Calculated properties

Compound; Symmetry; Theory; Result
orthorhombic CuAsTeSe; Pnma; HSE06; theoretical energy gap 0.79 eV
rhombohedral Ga4OSe4; R-3m; r2SCAN; "ρ_calc 4.64 g/cm³; cohesive energy per atom 3.60 eV/atom"
triclinic PbHfSiO5; P-1; HSE06; "theoretical direct gap Eg^dir 5.17 eV; theoretical band gap including spin-orbit coupling 4.64 eV"
orthorhombic PdAgAu; Cmmm; r2SCAN; "ρ_calc 13.80 g/cm³; E_hull (compound itself excluded from the hull) -3 meV per atom; cohesive energy per atom 3.57 eV/atom; total density of states (TDOS) at EF 0.31 per eV per atom"